At the r2SCAN+rVV10 level, CsOsH2Br8 (space group P-1) shows a mean electron mass of 4.10 electron masses.
According to hybrid DFT (HSE06), MnAlBr6 (space group C2/m) has a theoretical least direct gap of 1.11 eV.